First-principles data

GLLB-SC predicts that monoclinic NaCO2 (P2_1/c) (uniaxial strain ε = +1% along [010]) (remark: doubtful: the differences between the cells may be largely numerical noise or rounding) has an average electron effective mass of 3.71 m_e.

DFT (LDA) predicts that rhombohedral hafnium tantalum tungsten carbide (HfTa2WC4) (R3m) has an atomic volume of 10.8 Å³ per atom.

rVV10 gives trigonal Ge2VPS5 (P3m1) an E_form of -0.41 eV per atom.

DFT (LDA) predicts that cubic perovskite cesium thallium trichloride (Fm-3m) (uniaxial [111] strain of +3%, laterally clamped) has a hole effective mass (harmonic mean over directions) of 0.520 m_e, a strain energy E_s of 1.812 meV per atom and a uniaxial stress (+ tensile, − compressive) of 0.624 GPa.